Within DD-PBE0, Ga2GeS in I-42d is found to have a computed energy gap of 1.1 eV.
Sc3AlN4 in Pm-3m, No. 221 (at 4 GPa) was studied in HSE, where its computed smallest direct gap equals 1.415 eV.
Within r2SCAN+D3(BJ)-ATM, La6N2O2SeS3 in Cm, No. 8 (remark: doubtful: it includes the strain energy of another functional's geometry) is found to have a heat of formation of -2.7 eV/atom.
Within r²SCAN, La2Mn2O3S2 in I4/mmm is found to have a computed smallest direct gap of 1.551 eV.